First-principles data

At the GW (G0W0 from PBE) level, layered alpha-lithium aluminium oxide (at 1.5 GPa) shows a calculated bandgap energy of 9.37 eV.
According to PET-OMAD-S (machine-learned potential), GaAlBP3 in P3m1 has a mean atomic volume of 17.2 Å^3/atom.